Calculations on InGaSb₂ (P3m1, trigonal) with PBE (remark: without LO-TO splitting) yield a highest zone-center phonon of 200 cm⁻¹.
With PBEsol, we obtain for Pb₅STe₄ (I4/mmm, tetragonal) (at 4 GPa) a volume of 30 Å³ per atom.